LDA predicts that boron incorporated on the nitrogen sublattice (B$_\text{N}$) in Zr$_3$InN$_2$ in P6$_3$/mmc, #194 (substitution level 1/12) (remark: doubtful: it includes the strain energy of another functional's geometry) has a substitution energy of 3.19 eV.

HSE12s predicts that a (0001) surface slab of CrAl$_3$ (thickness ~9 Å, Ga replacing the outermost Al atoms) has a calculated band gap of 0.00 eV.